Calculated properties

At the rev-vdW-DF2 level, the band of the Si-O stretch of O bonded to Hf and Si (mixed with the Hf-O stretch of O bonded to Hf and Si; one mode per cell) at the reacting site before the step Hf-O-H* + GaMe3 → Hf-O-GaMe2* + CH4 (earlier: HfCl4 binds at O-H and loses Cl as HCl, then H2O replaces the grafted group's Cl with OH, releasing HCl (three times)) on SiO₂(101) (α-cristobalite, 4.9 single silanols/nm²) (cell area 1.6 nm²) (remark: such values missed their lab check in r2SCAN+rVV10) shows a harmonic frequency ω of 1020 cm^-1. At the GGA-PBEsol level, the band of the antisymmetric N-H stretch of NH2 bonded to Ge (one mode per cell) at the reacting site after the step NH3(g) → NH2* + H* (at neighbouring atoms of two dimers in one row (bare Ge and bare Ge)) on adsorbate-free Si(001)-(2x1) (cell area 2.4 nm²) (remark: the product may have lower forms) shows a harmonic frequency ω of 3475 cm^-1. At the rev-vdW-DF2 level, the band of the C-H stretch of CH3 bonded to Si (one mode per cell) at the reacting site after the step SiMe2(NMe2)2 → SiMe2(NMe2)* + NMe2* on HfO₂(1̄11) (monoclinic, clean surface) (cell area 1.3 nm²) (remark: such values missed their lab check in r2SCAN+rVV10; the product may have lower forms) shows a harmonic frequency ω of 2984 cm^-1. At the r2SCAN+rVV10 level, the band of the up-and-down vibration of H bonded to three Ru (one mode per cell) at the reacting site after the step Et* → CH2=CH2* + H* (earlier: Et is adsorbed alone) on bare Ru(0001) surface (cell area 1.0 nm²) (remark: such values missed their lab check in r2SCAN+rVV10; the product may have lower forms) shows a harmonic frequency ω of 1118 cm^-1 and an ω_harm (D in place of H) of 792 cm^-1.